1. rhombohedral LaAlO3, Mg replacing Al, in its lowest form at each charge: HSE06 hybrid DFT (remark: rough, as the host's stress is far from linear; it may have changed its form; not checked against measurements) E_form(ε_biax = -2%) − E_form(ε_biax = 0), (001) plane, q = -1, EF = EV 235 meV
2. HfZrO4 (hafnium zirconium oxide) (Pc), Al replacing Hf, an ordered alloy, in its lowest form at each charge: HSE06 hybrid DFT (remark: it may have changed its form; not checked against measurements) E_form(ε_biax = -2%) − E_form(ε_biax = 0), (001) plane, q = -1, EF = EV -181 meV